Computed values

trigonal ZrTa₂C₃(101̄0) slab in P3̄m1, slab thickness = 11.0 Å; DFT (PBEsol); surface energy 3.96 J/m²
scrutinyite (lead dioxide), neutral H interstitial (Hᵢ), 24-atom supercell, Pb-rich conditions; DFT (PBEsol); formation energy -1.54 eV
orthorhombic CV₂(010) slab in Pbcn, slab thickness = 8.6 Å; DFT (PBE); work function 3.58 eV
NaCl-type chromium monotelluride; BLYP; net magnetic moment 2.00 μB per atom [experiment: CrTe (hexagonal pyrrhotite structure, P63/mmc): saturation moment per atom = 1.2 μB (0 K)]
triclinic Sc₈P₃I₃ in P1̄, S at the I position (S_I) (site 1 of 2), site fraction 1/6; DFT (PBE); substitution energy -3.47 eV
monoclinic Pt₃PdGeSi₃ in Pm; SevenNet-0 (machine-learned potential); formation energy -0.62 eV per atom
Bi2Sb2SeTe5 in Pm, sheet, 2 layers; PET-OMat-S+D3(BJ) (machine-learned potential); cleavage energy 0.41 J/m²
SiGe5 in I-4m2, (100) surface, 6.0 Å film, hydrogen-capped; DFT (r2SCAN); surface energy relative to the bulk and H2 molecules 0.304 J/m²
B32 lithium aluminide; PET-OMat-S (machine-learned potential); formation energy -0.19 eV per atom [experiment: formation enthalpy = -13 kcal/mol (298 K)]
SrCaTe2 in P4/mmm, (110) surface, 9.7 Å film; DFT (PBEsol); surface energy 0.34 J/m²
Zr2Si in I4/mcm, (101) surface, 10.3 Å film; AM05 (remark: doubtful: it includes the strain energy of another functional's geometry); surface energy 2.27 J/m²
ilmenite-type zinc metatitanate, neutral Li interstitial (Liᵢ), 40 atoms per supercell; DFT (PBEsol); largest shift of a host atom 0.335 Å
Nb2CSn MAX phase in P63/mmc, neutral C interstitial, 32-atom cell, from the pure elements; DFT (r2SCAN) (remark: doubtful: it includes the strain energy of another functional's geometry); formation energy 3.22 eV
monoclinic Pt₃S₂Se₄ in C2/m; DFT (PBEsol); shortest distance between two atoms 2.394 Å
rhombohedral GeBiSbSe₄ in R3m; DFT (LDA); formation energy -0.30 eV per atom
monoclinic Al₃InP₂Sb₂(010) slab in Cm, slab thickness = 8.4 Å; DFT (r2SCAN); electron affinity 4.05 eV